Q: What does RPBE-D3//r2SCAN+rVV10 give for WCl6(ads) on bare monoclinic-phase HfO2(-111) (coverage 0.76 per nm², reacted: split into WCl5 (on Hf and O) and Cl (on Hf), 1 W-Cl bond opened) (remark: not checked against measurements; other products may be lower)?
A: The adsorption energy of the reacted state relative to the gas-phase molecule (negative if exothermic) is -2.88 eV.

Task: estimate the rev-vdW-DF2//r2SCAN+rVV10 result for Hf(NMe2)4 adsorbed on fluorinated rutile SnO2(110), with 4.7 terminal F and 4.7 bridging F per nm² (coverage 0.78 per nm², reacted: its Hf on 2 F, rearranged, and in the adsorbate 1 N-N bond formed) (remark: not checked against measurements; electrons probably enter the slab's conduction band, so it's sensitive to the cell and method; depends on the slab's thickness; other products may be lower).
Answer: adsorption energy of the reacted state relative to the gas-phase molecule (negative if exothermic) -3.85 eV

Task: estimate the r2SCAN+rVV10 result for Zr(NEtMe)4 adsorbed on Ge(100)-(2×1), with one OH and one H on each dimer, and every OH on the same side of the row (coverage 0.39 per nm², reacted: ZrC12H33N4 (with H from the surface, on O)) (remark: not checked against measurements; other products may be lower).
Answer: adsorption energy of the reacted state relative to the gas-phase molecule (negative if exothermic) -2.67 eV

Task: estimate the ωB97M-V//r2SCAN+rVV10 result for CF2 on GaAs(100) (2×2) with As dimers each bearing a single H (coverage 0.78 per nm², reacted: its C on 2 As, inserted into a surface bond, and in the surface 1 As-As bond opened) (remark: not checked against measurements; other products may be lower).
Answer: adsorption energy of the reacted state relative to the gas-phase molecule (negative if exothermic) -1.77 eV

Q: What does RPBE-D3//r2SCAN+rVV10 give for N2H4 on GaN(0001) terminated by a 3:1 mix of OH and H2O on the top Ga atoms (coverage 0.95 per nm², reacted: N2H5 (with H from the surface, unbound)) (remark: not checked against measurements; the slab has an unscreened polarization field; the surface is metastable, as it has a lower form; other products may be lower)?
A: The adsorption energy of the reacted state relative to the gas-phase molecule (negative if exothermic) is -0.97 eV.

Task: estimate the r2SCAN+rVV10 result for trisilylamine adsorbed on hydroxylated bixbyite In2O3(111), with 3.4 bridging OH per nm² (coverage 0.56 per nm², reacted: split into Si3NH8 (on O) and H (on O), 1 Si-H bond opened) (remark: not checked against measurements; electrons probably enter the slab's conduction band, so it's sensitive to the cell and method; other products may be lower).
Answer: adsorption energy of the reacted state relative to the gas-phase molecule (negative if exothermic) -2.24 eV

Task: estimate the vdW-DF2 result for HBr on clean Re(0001) (coverage 0.95 per nm², reacted: split into Br (on Re) and H (on Re), 1 Br-H bond opened) (remark: the same calculation in r2SCAN+rVV10 missed its lab check; other products may be lower).
Answer: adsorption energy of the reacted state relative to the gas-phase molecule (negative if exothermic) -2.01 eV

Task: estimate the rev-vdW-DF2//r2SCAN+rVV10 result for hexafluoroacetylacetone (enol) adsorbed on bare wurtzite ZnO(10-10) (coverage 0.75 per nm², reacted: split into C5HO2F6 (on Zn) and H (on O), 1 O-H bond opened) (remark: not checked against measurements; other products may be lower).
Answer: adsorption energy of the reacted state relative to the gas-phase molecule (negative if exothermic) -2.18 eV